Compound; Symmetry; Functional; Remark; Formation energy [eV/atom]
tetragonal yttrium gallium aluminum nitride (YGaAl2N4); P-42m, #111; SevenNet-l3i5 (machine-learned potential); -; -1.03
tetragonal La2PtSiO6; P4/mmm, #123; DFT-PBE; -; -2.25
trigonal tin silicide (SnSi5); P3m1, #156; DFT (r2SCAN); -; 0.11
tetragonal Hf2Sn2PI; P4mm, #99; DFT-PBEsol; -; -0.41
hexagonal Ti3C2Si; P63/mmc, #194; DFT (LDA); doubtful: it includes the strain energy of another functional's geometry; -0.93
trigonal intermetallic CoAg2Al; P3m1, #156; DFT-PBEsol; -; 0.04
trigonal ordered Sn0.5Si0.5O2; P-3m1, #164; DFT-PBEsol; doubtful: it includes the strain energy of another functional's geometry; -1.85
orthorhombic ordered Ta0.5Nb0.5P; Pmm2, #25; DFT (LDA); doubtful: it includes the strain energy of another functional's geometry; -1.07
cubic intermetallic ThSn; Pm-3m, #221; r²SCAN+D3(BJ)-ATM; -; -0.44
TiNbMo2N4; Cm; DFT-PBEsol; -; -0.99
hexagonal intermetallic Sr2Pd5Cd5; P-6m2, #187; rSCAN; doubtful: it includes the strain energy of another functional's geometry; -0.44
rhombohedral intermetallic AgIn; R-3m, #166; r²SCAN+rVV10; -; 0.01